DFT results

O3-NaRhO2 in R-3m, Ni substituting for Rh, under +0.75% of biaxial strain in the (0001) plane, 1 in 7 | GGA-PBEsol (remark: doubtful) | substitution energy: 0.13 eV
OSn, indium atom occupying a tin lattice site in a sheet, 12.5% In | GGA-PBEsol | height between the outermost atoms: 2.380 Å | mean distance from the doped site to its 4 nearest neighbours: 2.214 Å | change in area per atom: 1.156 %
Ga3STe2, atomically thin sheet | GGA-PBE | mean distance to the nearest neighbour: 2.492 Å | height between the outermost atoms: 5.235 Å | lattice constant a: 6.856 Å | mean distance from S to its 3 nearest neighbours: 2.390 Å | mean distance from Te to its 3 nearest neighbours: 2.695 Å
CGeSi6 in R3, #146 | GFN1-xTB (tight binding) | density of states within about 0.4 eV of the Fermi level: 0.233 states/eV per atom | energy of mixing from GeSi3 and CSi3 in the R-3 structure: 83.70 meV/atom
ordered CdSe0.75S0.25 in Cm, #8 | GGA-PBE | volume: 28.9 Å³/atom
InGaAl2O6 in R3, neutral Ga-on-In antisite, 40-atom cell, from the pure elements | PET-OMat-S (machine-learned potential) | formation energy: -0.73 eV
ferroelectric NNaO2, zirconium atom occupying a sodium lattice site, 1 in 8 | r²SCAN | net spin moment of the cell: 3 μB | largest spin moment on one atom: 0.305 μB
ordered Sn0.125Si0.875C in Cm, #8, neutral carbon-site vacancy (site 8 of 8), 32-atom cell, from the pure elements | r²SCAN | formation energy: 2.88 eV
Co4Pd(010) slab in Immm, #71, 5.3 Å film | GGA-PBE | density of states within about 0.2 eV of the Fermi level: 1.444 states/eV per atom | spin polarisation near the Fermi level: -77.12 % | largest spin moment on one atom: 1.906 μB
Ir2MoSi2Zr(100) slab in Pmn21, #31, 7.6 Å film | LDA | computed band gap: 0.00 eV
C3GeSi4 in P-43m, #215 | PET-MAD-S 1.6 (machine-learned potential) | highest zone-centre vibration of the computed cell: 703.9 cm⁻¹ | energy of mixing from SiGe and SiC in the F-43m structure: 417.4 meV/atom
SrZrO3 in P4/mbm | GGA-PBEsol | formation energy: -3.40 eV/atom; vs measured: SrZrO3 (Pnma): formation enthalpy -1767.3 kJ/mol (298 K)
HfSSe in C2/m | r2SCAN+D3(BJ) | lattice constant a: 13.66 Å | lattice constant b: 3.681 Å | lattice constant c: 6.368 Å | density: 6.732 g/cm³ | mean distance to the nearest neighbour: 2.576 Å | β of the conventional cell: 116.9 °
w-BN(11-20) slab, 6.4 Å film | LDA | ionization energy: 6.79 eV
CsRb3Cl2Br2 in I4/mmm | PET-OMAD-S (machine-learned potential) | transverse speed of sound in a polycrystal: 1.474 km/s | elastic Debye temperature: 143.9 K
C2ScV(10-10) slab in R-3m, #166, 4.4 Å film | GGA-PBE | mean distance to the nearest neighbour: 1.906 Å | distance between the film's outermost nuclei: 3.850 Å | shortest distance between two atoms: 1.562 Å
Ge3SSeTe(11-20) slab in P3m1, #156, 4.0 Å film | LDA (remark: doubtful: it includes the strain energy of another functional's geometry) | surface energy: 0.33 J/m2
ordered Sc0.5In0.5N in R-3m, #166, neutral scandium-site vacancy, 32-atom cell, from the pure elements | PET-OMat-S (machine-learned potential) | formation energy: 8.65 eV
TaSn2S5Se in Cm, sheet, 2 layers | r2SCAN+rVV10 | density of states within about 0.2 eV of the Fermi level: 0.195 states/eV per atom
NbO4V in I-4m2, #119 | GGA-PBEsol | net magnetic moment: 0.30 μB/atom
Cd2Th(11-20) slab in P6/mmm, #191, 15.1 Å film | r²SCAN (remark: doubtful) | density of states within about 0.2 eV of the Fermi level: 0.938 states/eV per atom
fcc Cu(111) slab, 12.4 Å film | LDA (VWN) | density of states within about 0.2 eV of the Fermi level: 0.311 states/eV per atom
BrCl4Na4Tl in R-3m, #166 | PET-OMAD-S (machine-learned potential) (remark: without LO-TO splitting) | highest zone-center phonon frequency: 226 cm-1
CSi3 in P-4m2, #115, phosphorus atom occupying a silicon lattice site (next to 4 Si), under +1.2% of biaxial strain in the (001) plane, 1 in 24 | GGA-PBEsol | substitution energy: -0.93 eV
As2Ga2In3P3 in Imm2, #44 | r²SCAN | mean electron effective mass: 0.08 m_e
AlRu3(010) slab in Immm, #71, 4.3 Å film | GGA-PBEsol | mean distance to the nearest neighbour: 2.539 Å | distance between the film's outermost nuclei: 3.022 Å | shortest distance between two atoms: 2.481 Å
Cd2MgPr in Fm-3m, #225 | GGA-PBE | density: 6.435 g/cm³ | mean distance to the nearest neighbour: 3.197 Å | lattice constant a: 7.384 Å | mean distance from Mg to its 8 nearest neighbours: 3.197 Å | mean distance from Cd to its 8 nearest neighbours: 3.197 Å
RuCuAl4 in P4/mmm | GGA-PBEsol | formation energy: -0.23 eV/atom
GeSi2C2Sn in Cm, (010) surface, 5.2 Å film | GGA-PBE | surface energy: 1.28 J/m2
ordered GeS0.5Se0.5 in Pmc21, #26, atomically thin sheet, 1 layer | rev-vdW-DF2 | cleavage energy: 0.49 J/m2
LiGaSe2 in I-42d, (110) surface, 4.2 Å film | HSE06@PBE | electron affinity: 3.15 eV
AuBr in P42/ncm, #138, atomically thin sheet, 4 layers | LDA | computed band gap: 1.45 eV